First-principles data

inverse spinel NFO [P4122] by r2SCAN+U -> theoretical density 5.34 g/cm³, formation energy ΔEcp relative to the most competing phases -32 meV/atom; vs measured: NiFe2O4 (spinel, Fd-3m): density 5.38 g/cm³ (X-ray density)
PdAg4Au4 [I4/mmm], (301)-oriented surface by DFT (r2SCAN) -> E_vac − EF 4.79 eV
Sr3Cu2O5 [Immm], without spin polarization by DFT (r2SCAN) -> shear modulus 64 GPa, Young's modulus E 162 GPa
KDy2Cu3S5 [Cmcm] by r2SCAN+rVV10 -> bulk elastic modulus 64 GPa
Y2Ge3 [Immm] by DFT (r2SCAN) -> mean atomic volume 21.9 Å³/atom
Ca2SBr2 [P-3m1] by DFT (r2SCAN) -> theoretical density 3.09 g/cm³, formation energy ΔEcp relative to the most competing phases 10 meV/atom, cohesive energy per atom 4.32 eV atom⁻¹
Sc11Ru4 [Fm-3m] by DFT (r2SCAN) -> bulk elastic modulus 97 GPa
barium monoaluminate [P6322] by r2SCAN+rVV10 -> magnetic moment per atom 0.00 Bohr magnetons per atom
trifluorochlorosilane [Cmc21], (001)-oriented surface by r2SCAN+rVV10 -> surface energy γ 0.11 J m⁻²
Nd3Th8 [R-3m] by DFT (r2SCAN) -> shear modulus 30 GPa, Young's modulus E 76 GPa
Zn5Se4S [R3m] by DFT (r2SCAN) -> theoretical density 5.07 g/cm³, formation energy ΔEcp relative to the most competing phases 8 meV/atom, cohesive energy per atom 2.90 eV atom⁻¹
MnCo [P4/mmm] by revTPSS -> mean atomic volume 10.6 Å³/atom